r²SCAN run on HfZrCo2Zn in Imm2, orthorhombic finished: nearest-neighbour spacing d(Co–Co) = 2.23 angstrom, shortest Co–Zn distance = 2.51 angstrom, shortest Zr–Co distance = 2.59 angstrom, shortest Hf–Co distance = 2.62 angstrom
r²SCAN run on SrRuZnGa2 in P4/mmm finished: shortest Ru–Ga distance = 2.37 angstrom, shortest Ru–Zn distance = 2.44 angstrom, shortest Sr–Zn distance = 3.36 angstrom
r²SCAN run on La2HTe2F in P-6m2, hexagonal finished: shortest La–F distance = 2.47 angstrom, shortest La–H distance = 2.47 angstrom, shortest La–Te distance = 3.31 angstrom
r²SCAN run on TiFe4Au in F-43m, cubic finished: nearest-neighbour spacing d(Fe–Fe) = 2.40 angstrom, shortest Ti–Fe distance = 2.84 angstrom, shortest Fe–Au distance = 2.85 angstrom
r²SCAN run on Sc4RuRh3 in Pmmm, orthorhombic finished: shortest Sc–Ru distance = 2.74 angstrom, shortest Sc–Rh distance = 2.76 angstrom
r²SCAN run on La2MgZrO6 in R-3 finished: shortest Mg–O distance = 2.08 angstrom, shortest Zr–O distance = 2.08 angstrom, shortest La–O distance = 2.37 angstrom
r²SCAN run on ScTi2Ru3 in P4/mmm, tetragonal finished: shortest Ti–Ru distance = 2.63 angstrom, shortest Sc–Ru distance = 2.77 angstrom
r²SCAN run on SrAl5 in P6/mmm, hexagonal finished: nearest-neighbour spacing d(Al–Al) = 2.73 angstrom, shortest Sr–Al distance = 3.31 angstrom